Simulation summary

ZnSnCl6 (space group No. 148); r²SCAN; E_f -1.1 eV atom⁻¹
Zn5NiO6 (space group No. 12), +3% shear strain between [100] and [010]; r²SCAN; wavenumber of the lowest-lying optical phonon at the Brillouin zone centre (negative if imaginary) 135.5 cm⁻¹
CaMgAsN3 (space group No. 4); r²SCAN; mean electronic dielectric constant ε_∞ 4.564; long-wavelength index of refraction (isotropic average) 2.136
TiRhAg2 (space group No. 139); PBEsol; atomic volume 15 Å^3/atom